Computed values

HgSc8Cr8F48 [F-43m] by r²SCAN+U → mass density 3.24 g/cc, energy above the convex hull of competing phases 33 meV/atom
orthorhombic NiPd<sub>11</sub>Tl<sub>4</sub>H<sub>3</sub> [Pmmm], spin-restricted by r²SCAN → mass density 12.72 g/cc, cohesive energy (E<sub>coh</sub>) 3.65 eV/atom, electronic DOS g(E<sub>F</sub>) 0.362 per eV per atom
Ba2In2SnN4 [C2/m] by r²SCAN → mass density 5.75 g/cc, energy above the convex hull of competing phases 77 meV/atom, cohesive energy (E<sub>coh</sub>) 3.89 eV/atom, electronic DOS g(E<sub>F</sub>) 0.23 per eV per atom
tetragonal Zn<sub>3</sub>In<sub>2</sub>N<sub>4</sub> [I4/mmm] by r²SCAN → mass density 6.22 g/cc, energy above the convex hull of competing phases 298 meV/atom, cohesive energy (E<sub>coh</sub>) 2.91 eV/atom, electronic DOS g(E<sub>F</sub>) 0.13 per eV per atom